CrPt4CoP (P4/mmm), on the lattice of CrPt4PdP | r²SCAN | net magnetization: 0.77 μ_B/atom